DFT results

We ran PET-MAD-S 1.6 (machine-learned potential) on trigonal HfZr3Mo2N6 [P-3m1] and found that its Voigt–Reuss–Hill shear modulus is 144.9 GPa, its aggregate Young's modulus Y (VRH) is 365.8 GPa, its elastic constant C11 is 394.2 GPa, its elastic constant C12 is 135.9 GPa, its elastic constant C13 is 190.5 GPa and its elastic constant C33 is 529.4 GPa. We ran SCAN on SnPb2S3 [I4/mmm] and found that its V/N is 26 Å^3/atom. We ran DFT (PBE) on Ge2Si3C5 [P3m1] and found that its computed energy gap is 1.9 eV. When MnNiF4 [Cmmm] is calculated with PET-OMat-S (machine-learned potential), the B0 is 94 GPa. When monoclinic Nb3W3C5 [Cm] (+0.8% equibiaxial strain in (001)) is calculated with r2SCAN meta-GGA, the unit cell dimension a is 5.446 Å, the cell parameter along the b axis is 9.499 Å, the unit-cell parameter c is 5.358 Å, the density is 11.38 g cm⁻³, the average nearest-neighbor distance is 2.114 Å and the distance from niobium to the closest atom in its first coordination shell is 2.083 Å. When trigonal Zn4S2SeTe [P3m1] (+4.5% axial strain in the [0001] direction) is calculated with DFT (PBEsol), the total energy per atom referenced to zero strain is 14.16 meV atom⁻¹ and the uniaxial stress (tension positive) is 4.665 GPa. We ran PBE+D3(BJ) on trigonal HfSnS2Se2 [P3m1] (at 4 gigapascals) and found that its unit cell dimension a is 3.638 Å, its unit-cell parameter c is 11.36 Å, its density is 6.621 g cm⁻³, its average nearest-neighbor distance is 2.581 Å, its distance from tin to the closest atom in its first coordination shell is 2.569 Å and its distance from tin to the furthest atom in its first coordination sphere is 2.659 Å. When tetragonal Fe2RuPt [P4/mmm] (at 2 gigapascals) is calculated with DFT (PBEsol), the computed energy gap is 0.0 eV.